We ran HSE06 ΔSCF on r²SCAN+rVV10 geometries on a Zr atom (in Br3Zr; bonded to 3 Br, and to 3 O of the surface) of the adsorbed product of the step O-H* + ZrBr4 → O-ZrBr3* + HBr on hydroxylated monoclinic ZrO2(-111), with 4.5 bridging OH per nm² (coverage 0.75 per nm²) (remark: its lab check passed, but had no case like this; the product may have lower forms; less sure for a transition metal in a compound) and found that its Zr 3d5/2 binding energy shift relative to the substrate peak is 0.35 eV.